DFT results

Calculations on a CuHg2BS4(1 1 0) slab (I-4, #82) with r2SCAN yield a surface energy of 0.34 J/m².
Calculations on the (001) surface of Y8Sc7SbO24 (P-1) with r2SCAN yield a surface energy of 1.24 J/m².
Calculations on a Th2Ge(3 1 0) slab (I4/mcm, #140) with r²SCAN+rVV10 yield a surface energy of 1.71 J/m².
Calculations on the (111) surface of B33 HfPt (Cmcm) with r2SCAN yield a surface energy of 1.72 J/m².
Calculations on a Hf3BN2(1 0 3) slab (Immm, #71) with r2SCAN yield a surface energy of 1.66 J/m².
Calculations on a ScNiZn(0 2 1) slab (Cmcm, #63) (spin-unpolarized) with r2SCAN yield a surface energy of 1.63 J/m².
With r2SCAN, we obtain for a Fe5Sn(0 0 1) slab (C2/m, #12) a surface energy of 1.85 J/m².
With PBEsol, we obtain for a Ta8W(1 0 0) slab (I4/mmm, #139) a surface energy of 2.79 J/m².
Calculations on an ordered ZnTe0.5Se0.5(11-20) slab (R3m, #160) with r²SCAN+rVV10 yield a surface energy of 0.43 J/m².
With r2SCAN, we obtain for an Au3Sn(2 1 1) slab (I4/mmm, #139) a surface energy of 0.49 J/m².
With r2SCAN, we obtain for a potassium hexaboride(2 1 1) slab (Pm-3m, #221) a surface energy of 1.61 J/m².
With r2SCAN, we obtain for the (01-12) surface of Sc4In2O9 (P-3c1) a surface energy of 1.33 J/m².
Calculations on a L12 CuAu3(2 1 1) slab with r2SCAN yield a surface energy of 1.12 J/m².
Calculations on a HfNb4Sb4(2 1 0) slab (I4/m, #87) with r2SCAN yield a surface energy of 1.05 J/m².
Calculations on a Cs2Bi2O5(0 1 0) slab (P1, #1) with r2SCAN yield a surface energy of 0.25 J/m².
Calculations on a Cd2InBi5(1 1 -1) slab (Cm, #8) with RPBE yield a surface energy of 0.15 J/m².
With r2SCAN, we obtain for a Ru2B3(20-21) slab (P63/mmc, #194) a surface energy of 2.82 J/m².
Calculations on the (114) surface of ScTe2 (Immm) with r²SCAN+rVV10 yield a surface energy of 0.50 J/m².
With r2SCAN, we obtain for a zirconium nickel tin half-Heusler(1 0 0) slab (spin-unpolarized) a surface energy of 1.97 J/m².
With r2SCAN, we obtain for a BaLaCuTe3(0 0 1) slab (Cmcm, #63) (remark: perhaps lowered by a distortion) a surface energy of 0.43 J/m².
Calculations on a D024 ZrPd3(0001) slab (P63/mmc, #194) with r2SCAN yield a surface energy of 1.72 J/m².
With r2SCAN, we obtain for a ThRu2Ge2(1 0 5) slab (I4/mmm, #139) a surface energy of 1.52 J/m².
Calculations on the (112) surface of NiSO4 (Cmcm) with r2SCAN yield a surface energy of 0.64 J/m².
With r2SCAN, we obtain for a W24Mo7Ge(3 3 1) slab (Fm-3m, #225) a surface energy of 3.46 J/m².